Computed values

* surface reaction Ti(CH$_{3}$)Cl$_{3}$(ad) → TiCl$_{3}$(ad) + CH$_{3}$(ad) on Si-terminated TiSi$_{2}$(021) (C49 phase, axis order a < c < b): rev-vdW-DF2 (remark: this method missed its lab check; an adsorbed state has a lower form, perhaps behind a barrier; DFT didn't follow the whole path) activation barrier from the adsorbed reactant 0.43 eV
* reaction cyclo[C(CH3)(CHC(CH3)(O))OSi]* → SiOC(CH3)(CHC(CH3)(O))* on Rh(100): r2SCAN+rVV10//rev-vdW-DF2 (remark: the same calculation in rev-vdW-DF2 missed its lab check; further bonds break past the saddle) activation barrier from the adsorbed reactant 1.41 eV
* reaction Zr(cyclo[CCHCHCHCH])CpCl2* → ZrCpCl2* + cyclo[CCHCHCHCH]* on Si-terminated ZrSi2(021) (axes c < a < b): r2SCAN+rVV10//rev-vdW-DF2 (remark: the same calculation in rev-vdW-DF2 missed its lab check; the saddle has no imaginary mode on a rigid slab; the barrier may be too low, as DFT didn't follow the whole path; DFT didn't follow the whole path) activation barrier from the adsorbed reactant 1.60 eV
* transfer of one hydrogen atom from HCOOH* to the surface, leaving COOH*, on Ru(0001) initially covered with 1.9 Cp rings/nm², 1.59 nm² cell: r2SCAN+rVV10//rev-vdW-DF2 (remark: the same calculation in rev-vdW-DF2 missed its lab check on clean surfaces' barriers; the top lies below the separated reactants or products) activation barrier from the adsorbed reactant -0.02 eV, reverse activation barrier from the separately adsorbed products 1.01 eV